Calculated properties

Q: What does r2SCAN meta-GGA give for MoTaZr₂Ba₂₄O₃₂ (#123)?
A: The volume is 20.7 Å3/atom.

Task: estimate the r2SCAN meta-GGA result for MgTiN2 (Fd-3m).
Answer: magnetic moment per atom 0.00 μ_B/atom

Task: estimate the HSE06 hybrid DFT result for TlInS₂ (thallium indium sulfide) (#15).
Answer: heat of formation -0.63 eV per atom

Q: What does HSE06 hybrid DFT give for Ca₃LiSiS₃ (#217)?
A: The calculated direct gap E_g^dir is 2.29 eV.